First-principles data

the RPA on formation and cohesion (on PBEsol's orbitals) predicts that trigonal Ni2Al (P-3m1) has a ΔEf^RPA of -0.42 eV per atom. the RPA on formation and cohesion (on PBEsol's orbitals) predicts that hexagonal ZrNiAl (P-62m) (remark: from hcp Zr) has a ΔEf^RPA of -0.65 eV per atom. the RPA on formation and cohesion (on PBEsol's orbitals) predicts that TiP2 (Pnma) (remark: from hcp Ti) has a ΔEf^RPA of -0.84 eV per atom. the RPA on formation and cohesion (on PBEsol's orbitals) gives tetragonal ZrZnAl2 (P4/mmm) (remark: from hcp Zr) a ΔEf^RPA of -0.50 eV per atom. the RPA on formation and cohesion (on PBEsol's orbitals) predicts that orthorhombic LaPt2Si (Cmcm) has a ΔEf^RPA of -1.10 eV per atom. the RPA on formation and cohesion (on PBEsol's orbitals) predicts that monoclinic yttrium oxide has a ΔEf^RPA of -3.84 eV per atom and a cohesive energy in the random-phase approximation of 6.89 eV per atom. Experiment gives Y2O3 (Ia-3) a formation enthalpy of -1907 kJ/mol (298 K) and a cohesive energy of 6.92 eV per atom. the RPA on formation and cohesion (on PBEsol's orbitals) gives B20 PtAl (P2_13) a ΔEf^RPA of -1.09 eV per atom. Measurements on it find a formation enthalpy of -47.95 kcal/mol (298 K). the RPA on formation and cohesion (on PBEsol's orbitals) gives hexagonal YNbN2 (P6_3/mmc) a ΔEf^RPA of -1.55 eV per atom.